Calculated properties

Calculations on the (112̄0) surface of Y-Cu-Zn-Ga compound Y₄CuZn₂Ga in R3̄m (9.9 Å thin film) with LDA (remark: doubtful: it includes the strain energy of another functional's geometry) yield a surface energy of 1.3 J/m2. With vdW-DF-C09, we obtain for a neutral Ir vacancy in ZrTa2Ir2Ga2 in R-3m (28-atom cell, from the pure elements) (remark: doubtful: it includes the strain energy of another functional's geometry) a defect formation energy of 4.6 eV. Calculations on a Zr-for-Ti substitution (site 2 of 3) in C₄HfSiTi₆ in P6̄m2 (1 in every 24 substituted) with PET-OMAD-S (machine-learned potential) yield a substitution energy of 0.3 eV. With GGA-PBEsol, we obtain for the (100) surface of Ba2HfS2Se2 in I4/mmm (7.4 Å film) a calculated band gap of 0.8 eV. With BLYP+D3, we obtain for BaZnP2O7 in P-1 a calculated widest gap near the Fermi level of 4.748 eV and a calculated gap between filled and empty levels of 4.748 eV. Calculations on the Sr-Ni-Ga compound SrNi₂Ga₂ in Cmme with vdW-DF3-opt2 yield a density of states within about 0.4 eV of the Fermi level of 0.608 states/eV per atom. With HSE, we obtain for an AlCNSi(112̄0) slab in P3m1 (9.3 Å thin film) a surface energy of 2.6 J/m2. Calculations on ZnIn₂Se₄ (zinc indium selenide) in P3m1 with r2SCAN+rVV10 yield an energy of formation of -0.7 eV/atom. With HSE03, we obtain for Bi₂BrClO₄Sr₂ in Pm a calculated band gap of 4.5 eV. Calculations on a neutral Ga-on-Au antisite in LaAuGa2 in R-3m (32-atom cell, from the pure elements) with r²SCAN yield a defect formation energy of 0.4 eV. Calculations on a sheet of InGaSe2 in P3m1 (1 layer) with r2SCAN+D3(BJ) (remark: doubtful) yield an ionization energy of 6.1 eV. With SOGGA, we obtain for Zr2NiCu3Si4 in P-4m2 a density of states within about 0.4 eV of the Fermi level of 0.243 states/eV per atom. Calculations on a neutral Ag-on-Mg antisite in MgAg5Zn2 in I4/mcm (32-atom cell, from the pure elements) with PET-OMat-S (machine-learned potential) yield a defect formation energy of 0.5 eV. Calculations on a neutral Cr monovacancy in Cr₃N (chromium nitride) in P312 (cell size N_atoms = 24) with r²SCAN yield a mean outward shift of the defect site's first shell of neighbours of -0.040 Å and a largest shift of a host atom of 0.189 Å. Calculations on a Nb-for-Ti substitution (next to 8 Ti and 4 Zn) in Ti-Au-Zn compound Ti₄AuZn in P4/mmm (1 in every 16 substituted) with HISS yield a density of states within about 0.4 eV of the Fermi level of 0.437 states/eV per atom. Calculations on VPt2SSe5 in Cm with r2SCAN+D3(BJ) yield a lattice constant a of 13.08 Å, a lattice constant b of 3.625 Å, a lattice constant c of 8.153 Å, a density of 7.687 g/cm³, a mean distance to the nearest neighbour of 2.431 Å and a β of the conventional cell of 104.1 °.